DFT results

tetragonal Al$_{4}$CoFe$_{3}$ (I4/mmm) was studied in r²SCAN (remark: the magnetic order is undecided), where its site magnetic moment (max.) equals 2.22 Bohr magnetons, its μ$_{0M}$ equals 0.39 T and its absolute spin polarisation at the Fermi level equals 70 %.
CuGa2 (Fm-3m) was studied in r²SCAN, where its E$_{f}$ equals -0.1 eV/atom.
Within r2SCAN+rVV10, Cu2AgP2 (Cmcm) is found to have a net magnetic moment μ of 0.0 μ_B/atom.
AlOsO4 (P-421m) was studied in HSE06, where its calculated E$_{g}$^dir equals 1.62 eV.
Mg5Se3S2 (Immm) was studied in r2SCAN+rVV10, where its atomic volume equals 19 Å³ per atom.
triclinic V$_{2}$O$_{5}$ (P1) (spin polarisation off) was studied in r2SCAN+rVV10, where its ρ equals 3.81 g/cm^3 and its cohesive energy equals 5.86 eV/atom. Experiment gives V2O5 (Pmmn) a density of 3.32 g/cm³ (293 K) and a cohesive energy of 5.6292 eV per atom (0 K).
Within derived from evGW0 from r2SCAN and from G0W0@r2SCAN, orthorhombic Hf$_{2}$N$_{2}$Te (Cmc2$_{1}$) is found to have an E$_{g}$(evGW0) − E$_{g}$(G0W0) of 0.13 eV.
The (001) surface of Bi3O2S3 (I4/mmm) was studied in r2SCAN+D4, where its surface energy equals 0.3 J/m2.
Within r2SCAN+rVV10, monoclinic FeMnSe$_{2}$I (P2$_{1}$/m) is found to have a ρ of 5.27 g/cm^3, a decomposition energy (negative if stable) of 75 meV per atom, a cohesive energy of 3.60 eV/atom and a N(E$_{F}$) of 0.33 per eV per atom.
Within r²SCAN, hexagonal Ga3U2Zn (P63/mmc) is found to have a compression modulus of 89 GPa.
Within r²SCAN, orthorhombic InCo$_{6}$N$_{3}$ (Cmmm) is found to have an atomic volume of 16 Å³ per atom.
Within r²SCAN, orthorhombic Ta$_{2}$In$_{2}$O$_{5}$ (Cmcm) is found to have a ρ of 7.31 g/cm^3, a decomposition energy (negative if stable) of 36 meV per atom, a cohesive energy of 6.25 eV/atom and a N(E$_{F}$) of 0.11 per eV per atom.
Within r²SCAN, TaMoO (P-1) is found to have a ρ of 11.64 g/cm^3, a decomposition energy (negative if stable) of 79 meV per atom, a cohesive energy of 6.94 eV/atom and a N(E$_{F}$) of 0.25 per eV per atom.
the tetragonal Th$_{2}$FeN$_{4}$(112) surface (I4/mmm) was studied in PBEsol, where its surface energy equals 1.5 J/m2.
Within r²SCAN, orthorhombic Pd$_{7}$Mn$_{13}$Si (Imm2) (remark: the magnetic order is undecided) is found to have a site magnetic moment (max.) of 3.93 Bohr magnetons, a μ$_{0M}$ of 0.15 T, an absolute spin polarisation at the Fermi level of 1 % and an energetic preference for ferromagnetism over the lowest-lying alternative ordering of -249 meV per magnetic atom.
Within r²SCAN, orthorhombic Al$_{2}$GaMnTi$_{4}$ (Pmmm) is found to have a modulus of rigidity (G) of 56 GPa and a Young's modulus of 144 GPa.
Within r2SCAN+rVV10, monoclinic WTaCuO$_{7}$ (C2/m) (remark: the magnetic order is undecided) is found to have a site magnetic moment (max.) of 0.99 Bohr magnetons, a μ$_{0M}$ of 0.16 T and an absolute spin polarisation at the Fermi level of 27 %.
Within r2SCAN+rVV10, hexagonal CoMo$_{2}$As$_{3}$ (P6$_{3}$/mmc) is found to have an atomic volume of 15 Å³ per atom.
tetragonal TcTi$_{2}$O$_{6}$ (P$\bar{4}$2$_{1}$m) was studied in r2SCAN+U, where its site magnetic moment (max.) equals 1.59 Bohr magnetons, its μ$_{0M}$ equals 0.00 T and its energetic preference for ferromagnetism over the lowest-lying alternative ordering equals -102 meV per magnetic atom.
tetragonal CrKSb (P4/nmm) was studied in HSE06, where its calculated E$_{g}$ equals 0.0 eV.
Within r²SCAN, cubic Fe$_{3}$Nb$_{3}$C (Fd$\bar{3}$m) is found to have an E$_{f}$ of -0.3 eV/atom.
Within r²SCAN, orthorhombic Al$_{4}$Mo$_{3}$VTi$_{8}$ (Pmm2) is found to have a net magnetic moment μ of 0.0 μ_B/atom.
triclinic LiGa(CO$_{3}$)$_{2}$·10H$_{2}$O (P$\bar{1}$) was studied in r2SCAN+rVV10, where its compression modulus equals 30 GPa.
Within r2SCAN+U, monoclinic MoFe$_{2}$O$_{6}$ (Pm) is found to have an E$_{f}$ of -1.7 eV/atom.